Simulation summary

MgHfN2 in R-3m; r2SCAN; net moment 0.0 μB per atom
hexagonal C₈Li in P6/mmm, hexagonal; r2SCAN; net moment 0.0 μB per atom